Calculated properties

AlZr<sub>3</sub>C (Cmcm), neutral C-site vacancy (V<sub>C</sub>), 30-atom supercell
functional: r2SCAN
electronic density of states near the Fermi level (within about 0.4 eV): 0.703 states/eV per atom

Au<sub>3</sub>Rb<sub>2</sub>CsSbAs (R3m)
functional: r2SCAN+D3(BJ)
orientationally averaged effective hole mass (harmonic average): 0.570 mₑ